Simulation summary

Q: What does r²SCAN+rVV10 give for the (010) surface of Mg2TaN3 (C2/m) (13.9 Å film) (remark: doubtful: it includes the strain energy of another functional's geometry)?
A: The E_surf is 3.6 J m⁻².

Task: estimate the DFT-PBEsol result for a two-dimensional crystal of ordered Hf0.6Zr0.4Se2.
Answer: ionization potential (IP) 5.5 eV